transition-state theory on ωB97M-V//r²SCAN+rVV10 gives tricarbonyl(1,3-cyclohexadiene)ruthenium adsorbed on a full inhibitor layer of (dimethylamino)trimethylsilane (bound by SiMe3(NMe2) + H* → SiC3H9* + C2H7N; 2.8 per nm²), less one molecule per cell, on amorphous SiO2 with 4.1 OH per 100 Å² of surface (cell footprint 1.45 nm²) (remark: not checked against measurements; one patch of a glass that a learned potential made; the slab has a lower form; with estimated vibrations) a molecular desorption activation energy from the local Arrhenius slope at 250 °C of 0.64 eV, a log10(k_des/s⁻¹) for molecular desorption at 150 °C of 10.4, a log10(k_des/s⁻¹) for molecular desorption at 250 °C of 11.8 and a log10(k_des/s⁻¹) for molecular desorption at 350 °C of 12.8.